Computed values

crystal & space group & method & energy above the convex hull of competing phases [meV/atom] \\
\hline
HgS4Tl2 & I-42m & r2SCAN+rVV10 & 73 \\